Simulation summary

At the r²SCAN level, diamond-cubic germanium(111) (space group #227) (H-capped slab of thickness 10.0 Å) shows an EA of 4.1 eV.

At the rVV10 level, the (110) surface of AlSb (space group F-43m) (6.6 Å film) shows an EA of 4.7 eV. As measured, it has an electron affinity of 3.65 eV (single crystal, (110) face, photoelectric threshold minus gap).

At the PBE level, the (0001) surface of InGaO3 (space group R-3) (18.8 Å film) shows an EA of 4.4 eV.

According to LDA, Ge$_3$Si(11-20) (space group #156) (H-capped slab of thickness 11.9 Å) has an EA of 3.2 eV.

At the PBEsol level, AlGaNAs(11-20) (space group #160) (5.4 Å thick film) shows an EA of 4.7 eV.

According to r²SCAN+D3(BJ), the (0001) surface plane of Li$_3$Bi (lithium bismuthide) (space group #194) (8.5 Å thick film) has an EA of 1.8 eV.

At the PBE level, the (11-20) surface of Ge5Si (space group P3m1) (4.0 Å film, hydrogen-capped) shows an EA of 3.1 eV.

According to LDA, zincblende gallium(III) nitride(110) (space group #216) (4.8 Å thick film) has an EA of 4.8 eV. Experimentally, GaN (P63mc) has an electron affinity of 4.1 eV (n-type).

According to PW91, an isolated sheet of SnPbSeS (remark: doubtful) has an EA of 2.8 eV.

According to PBE, an isolated sheet of 1T-hafnium diselenide (space group #164) (N = 3 layers) has an EA of 5.1 eV.

At the RPBE level, Mg$_2$PCl(11-20) (space group #156) (11.9 Å thick film) shows an EA of 3.2 eV.

At the HSE06 level, an isolated sheet of Au$_2$SO$_4$ (gold(I) sulfate) (space group #70) (N = 2 layers) shows an EA of 3.6 eV.